Q: What does DFT (PBE) give for HfMo3N4 (C2/m) (+2.4% uniaxial strain along [100])?
A: The mean density of states in a window of roughly ±0.2 eV centred on E$_{F}$ is 0.408 states/eV per atom, the strain energy per atom is 10.58 meV/atom and the uniaxial stress (+ tensile, − compressive) is 13.23 GPa.

Task: estimate the DFT (PBEsol) result for AgCuCl$_{2}$ (P$\bar{4}$m2, tetragonal).
Answer: ΔE$_{f}$ -0.40 eV per atom

Task: estimate the DFT (PBE) result for a sheet of TiHf$_{3}$Se$_{8}$ (+1% uniaxial strain in its plane, at right angles to a shortest lattice vector, other dimensions held).
Answer: strain energy per atom 0.848 meV/atom and σ$_{2D}$ (uniaxial, tensile positive) 0.678 N/m

Task: estimate the CHGNet 0.3.0 (machine-learned potential) result for B20 iron monosilicide (+2.4% uniaxial strain along [001]).
Answer: mean atomic volume 11.0 Å3/atom